Computed values

## rhombohedral carbon oxysulfide (R3m), under 1.5 GPa pressure
rVV10 results
directionally averaged hole effective mass (harmonic mean): 2.905 m0

## tetragonal Cu6TaVTe8 (P-4m2), ε_biax = +3% in the (110) plane, all other strains zero
GGA-PBEsol results
directionally averaged hole effective mass (harmonic mean): 0.409 m0
energy relative to the unstrained structure: 10.66 meV atom⁻¹
mean in-plane stress (negative in compression): 2.210 GPa

## monoclinic C6H18BGaO (P2_1/c), under 2 GPa pressure
rVV10 results
directionally averaged hole effective mass (harmonic mean): 3.664 m0

## trigonal In4Al2P5As (P3m1)
GGA-PBEsol results
directionally averaged hole effective mass (harmonic mean): 0.209 m0

## tetragonal Sr2ZrO2S2 (I4/mmm)
TASK results
directionally averaged hole effective mass (harmonic mean): 0.594 m0
median of the optical transition energies: 8.358 eV

## CaCdPH (P63mc)
r²SCAN results
directionally averaged hole effective mass (harmonic mean): 0.646 m0

## orthorhombic ordered MgSe0.125Te0.875 (Fmm2), biaxially strained by -0.75% in the (100) plane
GGA-PBEsol results
directionally averaged hole effective mass (harmonic mean): 0.429 m0
energy relative to the unstrained structure: 0.671 meV atom⁻¹
mean in-plane stress (negative in compression): -0.428 GPa

## tetragonal Ca4AsS2Cl (I4/mmm)
WC results
directionally averaged hole effective mass (harmonic mean): 0.472 m0
G_VRH: 34.82 GPa
Hill-averaged Young's modulus: 85.21 GPa
elastic constant C11: 124.5 GPa
elastic constant C12: 19.44 GPa

## baddeleyite titania
GGA-PBEsol results
remark: doubtful
directionally averaged hole effective mass (harmonic mean): 1.487 m0
experiment: TiO2 (anatase, I41/amd): hole mass = 0.8 m_e (298 K)

## rhombohedral Ba3Sc4O9 (R-3)
GGA-PBEsol results
remark: doubtful
directionally averaged hole effective mass (harmonic mean): 1.460 m0

## PbHfO3 (Amm2), on the lattice of PbTiO3
GGA-PBEsol results
directionally averaged hole effective mass (harmonic mean): 0.430 m0

## orthorhombic Na2CdBr4 (Cmmm), uniaxial strain ε = -0.75% along [001]
HSE results
remark: doubtful
directionally averaged hole effective mass (harmonic mean): 1.742 m0

## cubic Mg2SnSe4 (Fd-3m)
LAK results
directionally averaged hole effective mass (harmonic mean): 0.652 m0

## 3C-aluminum nitride, under 12 GPa pressure
LDA results
remark: doubtful
directionally averaged hole effective mass (harmonic mean): 0.719 m0

## triclinic BaK2GeSSe3 (P1), in the unit cell of BaAg2GeSSe3
LDA results
directionally averaged hole effective mass (harmonic mean): 0.982 m0

## C4H8N2O4 (C2/m), +1.2% shear strain between [100] and [010]
OFR2 results
remark: doubtful
directionally averaged hole effective mass (harmonic mean): 5.763 m0

## AgAlGeO4 (I-4), -2.4% biaxial strain in the (001) plane
HLE17 results
remark: doubtful
directionally averaged hole effective mass (harmonic mean): 4.007 m0

## Se3Te2 (Cc)
rev-vdW-DF2 results
directionally averaged hole effective mass (harmonic mean): 0.830 m0

## monoclinic arsenic monosulfide (C2/c), under 1.5 GPa pressure
r²SCAN results
directionally averaged hole effective mass (harmonic mean): 0.630 m0

## SrMg5P4 (P-3m1)
r²SCAN results
directionally averaged hole effective mass (harmonic mean): 0.363 m0

## triclinic Cd2Mg4Se3S3 (P1)
r²SCAN results
directionally averaged hole effective mass (harmonic mean): 0.701 m0

## monoclinic Ag3HfCl7 (Cm)
GGA-PBEsol results
remark: doubtful
directionally averaged hole effective mass (harmonic mean): 2.248 m0

## tetragonal germanium(IV) sulfide (I-42d)
LDA results
remark: doubtful: it relaxed to a cell whose proportions differ from the given one's by over 8%
directionally averaged hole effective mass (harmonic mean): 0.509 m0

## A-type Y2O3 (P-3m1), -1.2% uniaxial strain along [1-100]
r²SCAN results
directionally averaged hole effective mass (harmonic mean): 0.943 m0
energy relative to the unstrained structure: 0.636 meV atom⁻¹
uniaxial tensile stress (negative in compression): -1.165 GPa

## monoclinic C7H6N2 (P2_1), under 0.5 GPa pressure
rVV10 results
remark: doubtful
directionally averaged hole effective mass (harmonic mean): 5.767 m0

## tetragonal BZO (I4/mcm), under +4.5% shear between [100] and [001]
r²SCAN results
remark: doubtful
directionally averaged hole effective mass (harmonic mean): 1.649 m0

## C10H4F3NO2S (P21/c), at 6 GPa
optB88-vdW results
remark: doubtful
directionally averaged hole effective mass (harmonic mean): 4.310 m0

## triclinic C20H20S2 (P-1)
HSE06+D3 results
remark: doubtful
directionally averaged hole effective mass (harmonic mean): 6.472 m0

## tetragonal MgAg2HfSe4 (I-4)
r²SCAN+D3(BJ) results
directionally averaged hole effective mass (harmonic mean): 1.151 m0

## SiSe2 (I-42d), at 6 GPa
GGA-PBEsol results
directionally averaged hole effective mass (harmonic mean): 0.337 m0

## cubic Zn4P6N12S (I-43m), uniaxial strain ε = -3% along [111]
r²SCAN results
remark: doubtful
directionally averaged hole effective mass (harmonic mean): 1.936 m0

## monoclinic ordered Mg2Cd0.5Hg0.5SnSe4 (Pm), in the unit cell of Mg4CdHgZn2Se8
r²SCAN results
remark: doubtful: a control may not isolate what it is meant to, or may not be quite as described
directionally averaged hole effective mass (harmonic mean): 0.194 m0